Computed values

We ran DFT-HSE06 on a (11-2)-oriented surface of malayaite (CaSnSiO5) (O termination above O and O, from the bulk band edges) and found that its IP is 9.43 eV.

When a (101)-oriented surface of CaAuGa6 in P4/mmm, no. 123 (half a plane of Ca termination above Ga) is calculated with DFT-r2SCAN, the electron work function is 3.73 eV.